DFT results

formula & space group & system & theory & remark & result \\
\hline
LuCo$_{2}$ & P6$_{3}$/mmc & - & DFT-r2SCAN & - & density 10.97 g/cm³; energy above competing phases -17 meV/atom; cohesive energy 4.79 eV/atom; states at Fermi level 0.72 per eV per atom \\
ScMn2 & Cmcm & (001) surface & DFT-r2SCAN & - & work function 3.1 eV \\
Ag$_{4}$SnSe$_{5}$ & P1 & - & DFT-HSE06 & - & calculated band gap 1.4 eV \\
TiRu$_{3}$Si$_{2}$ & P4/mmm & - & DFT-r2SCAN & - & formation energy -0.7 eV per atom \\
Ca$_{9}$Ge$_{5}$ & P6$_{3}$/m & - & DFT-r2SCAN & - & formation energy -0.7 eV per atom \\
Nb$_{4}$AlC$_{3}$ MAX phase & - & - & DFT-r2SCAN & - & mean energy of a set of vacancies 1.67 eV \\
CaPd$_{2}$Si & Pnma & (101) surface plane & DFT-r2SCAN & - & surface energy 1.1 J/m² \\
Ca$_{4}$Ta$_{2}$O$_{9}$ & P-3c1 & - & DD-RSH-CAM with spin-orbit coupling & - & calculated excess of the least direct gap over the band gap by DD-RSH-CAM 0.00 eV \\
Ni$_{2}$TaGa & Fm-3m & (110) surface plane & RPBE & on (110), with the saddle 0.26 eV below the gas & barrier to splitting gaseous NH3 in RPBE 0.00 eV \\
Zn$_{4}$BeS$_{5}$ & I-4m2 & - & DFT-r2SCAN & - & volume 18 Å³ per atom \\
Y$_{4}$ZnTe$_{3}$ & Cmmm & - & r²SCAN+rVV10 & - & density 5.92 g/cm³; energy above competing phases 27 meV/atom; cohesive energy 4.60 eV/atom; states at Fermi level 0.33 per eV per atom \\
Sc9Sb5O5 & P4/n & - & r²SCAN+rVV10 & - & bulk modulus 99 GPa \\
rhombohedral LiNbO$_{3}$ & R3c & - & TASK & - & calculated excess of the least direct gap over the band gap in TASK 0.08 eV \\
Ti$_{6}$PdSn & Pm-3 & - & DFT-r2SCAN & - & shear modulus 61 GPa; Young's modulus 158 GPa \\
CuHgTe$_{2}$ & I-42d & (101) surface plane & r²SCAN+rVV10 & - & surface energy 0.5 J/m² \\
Sc$_{6}$Hf$_{30}$N$_{24}$F & P1 & no spin & DFT-r2SCAN & - & volume 14 Å³ per atom \\